Computed values

With hybrid DFT (HSE06), we obtain for a (101̄0) slab of ordered Mg₀.₅Zn₀.₅Se (P6₃mc, no. 186) (10.8 Å slab) a computed direct band gap of 2.697 eV.
Calculations on a (100) slab of TiSi (Cmmm, no. 65) (9.0 Å slab) with DFT-PBEsol yield an average distance from each atom to its closest neighbor of 2.616 angstrom, a slab thickness between the outermost nuclei of 7.306 angstrom and a minimum atomic pair distance r_min of 2.587 angstrom.
With DFT-PBEsol, we obtain for CSi₃ (R3m, no. 160) an atomic volume of 14.3 A^3/atom.
Calculations on a film, in (001) orientation, of Pb (with a thickness of about 7 Å) with DFT-PBEsol yield a vacuum work function of 3.82 eV.